Al(N(CH3)2)2(EtCp)(ads) → Al(N(CH3)2)2(ads) + EtCp(ads) on IrAl(110) with mixed Al/Ir termination by rev-vdW-DF2 (remark: this method missed its lab check; an adsorbate's ring lies on the surface, and has nearly left its metal) -> barrier height from the adsorbed reactant to the transition state 0.69 eV
fluorinated anatase TiO2(101) (5.2 terminal F nm⁻², 5.2 bridging F nm⁻²), etch step *TiF + HCl(g) → *TiF-Cl + H (on 1 O), where Cl is shared with Ti (HCl splitting its H-Cl bond), at a site with one Ti that starts bonded to O at 1.86, O at 1.93, O at 1.93, O at 1.96, O at 2.00 and F at 1.98 Å, 1.16 nm² cell by r²SCAN+rVV10 -> Ti-Cl distance at the transition state (a bond that the reaction forms) 3.04 Å, scissile Cl–H bond length in the transition structure 1.61 Å, lower bound on the magnitude of the TS imaginary frequency 1015 1/cm
Ga DB backed by three N atoms near the Al0.25Ga0.75N(0001)/Al2O3 interface, 0.9 Å into the Al0.25Ga0.75N from interface 1, the Ga face, (0001), of Al0.25Ga0.75N against Al2O3, total charge 0, reaction: Ga• + HCl → Ga-Cl + H by r2SCAN meta-GGA (remark: one path at one site in one model; not checked against measurements) -> reaction energy from isolated reactants to isolated products 1.51 eV
amorphous SiCN:H dielectric whose H atomic fraction is 21% (represented by Si46N32C26H28), reaction Si-C + HCl → Si-Cl + H-C of one molecule with one Si-C bond, attacked site SiH_1N_1C_2, representative 1.92 Å bond, leaving C bound to 4 Si at 97°, 111° and 119° to it by PBE0-D3(BJ) on r²SCAN+rVV10 geometries (remark: the same calculation in r2SCAN+rVV10 missed its lab check on reaction energies; the glass is a bond-switching model; this glass's gap and easiest reactions may be those of defects; the molecule splits at another bond first) -> ΔE_rxn (vs. free molecule + empty glass, negative = favourable) 0.07 eV